{"formula": "NbCoTe2", "sg": "No. 156", "xc": "PET-OMat-S+D3(BJ) (machine-learned potential)", "remark": "without LO-TO splitting", "highest zone-center phonon [cm⁻¹]": 289}
{"formula": "NiAgCu4Al2", "sg": "No. 160", "xc": "EAM (force field)", "remark": "without LO-TO splitting", "highest zone-center phonon [cm⁻¹]": 273}